Simulation summary

With PET-OMat-S (machine-learned potential), we obtain for the Cr-Ir compound Cr3Ir4 (I4/mmm, #139) a formation energy of -0.1 eV per atom.

Calculations on In2Ge (indium germanide) (Fm-3m, #225) with DFT (PBEsol) yield a formation energy of 0.1 eV per atom.

Calculations on MoAlGe (I4mm) with HSE06 hybrid DFT yield a formation energy of -0.2 eV per atom.

Calculations on Cd4Zn4Se7Te (P3m1, #156) with BLYP yield a formation energy of -0.7 eV per atom.

With r2SCAN meta-GGA, we obtain for LaSc6InN8 (lanthanum scandium indium nitride) (C2/m, #12) a formation energy of -1.7 eV per atom.

With SCAN, we obtain for In8N2AsP3Sb2 (C2, #5) (remark: doubtful: it includes the strain energy of another functional's geometry) a formation energy of -0.1 eV per atom.

With DFT-LDA, we obtain for MoCu2 (I4/mmm) (remark: doubtful: it includes the strain energy of another functional's geometry) a formation energy of 0.2 eV per atom.

Calculations on NbMoAlC (niobium molybdenum aluminum carbide) (P-3m1, #164) with PET-OMAD-S (machine-learned potential) yield a formation energy of -0.4 eV per atom.